Computed values

DFT-PBEsol run on diffusion of the pair of substitutional S and a vacancy on Al sites along the (112)[1-10] symmetric tilt grain boundary in θ-CuAl2 (remark: not checked against measurements; the defect's lowest form includes an antisite, and might come apart) finished: energy of the defect at the boundary minus that of the same defect in bulk CuAl2 = -1.10 eV